First-principles data

Cu solute at the Σ9(221)[11̄0] STGB in fcc Ir (solute coverage of one atom per 0.89 nm²) was studied in DFT-PBEsol (remark: the same calculation in r2SCAN missed its lab check), where its segregation energy at the preferred site with respect to the substitutional position in bulk Ir (negative = exothermic) equals -0.22 eV.